Computed values

According to HSE06 on r2SCAN geometries, a Zn atom (bonded to 5 O; 2.49 Å from the defect) at interstitial H (charge +1; as a hydroxyl; nearest metals Ga at 2.4 Å, Zn at 2.5 Å, In at 2.9 Å, Zn at 2.9 Å and Zn at 3.0 Å) in low-density a-InGaZnO4 model with ρ = 5.24 g·cm⁻³ (remark: such values missed their lab check; a learned potential made the glass; includes a lasting rearrangement of the glass) has a quadrupole coupling C_Q of ⁶⁷Zn of 14.5 MHz. At the r2SCAN+rVV10//PBE0-D3(BJ) level, the gas-phase reaction CH2CCHCCH → CH2CCCCH + H shows a reaction enthalpy at 298 K of 311.2 kJ/mol. According to PBEsol on HSE06 geometries, C on Si's site next to interstitial C in diamond cubic Si (Fd-3m) (charge -1, spin 1/2, about C2v symmetry, nucleus: Si with 1 C at 1.89 Å and 3 Si at 2.35 to 2.42 Å, 1.89 Å from the atom with the most spin, mean of 2 alike) has a net spin on the atom (in its Voronoi cell) of 0.017 electrons. At the detailed balance with unit sticking on optB88-vdW//rev-vdW-DF2 level, SiHBr3 adsorbed on the TiSi2 (131) facet terminated by silicon and titanium (C54 structure, a axis shortest, c axis longest) (remark: the same calculation in rev-vdW-DF2 missed its lab check on binding energies; some starts fell apart, so it may be short-lived) shows a log10 of the desorption rate constant in s⁻¹ (200 °C) of 3.2, a log10 of the desorption rate constant in s⁻¹ (300 °C) of 5.5 and a log10 of the desorption rate constant in s⁻¹ (400 °C) of 7.0.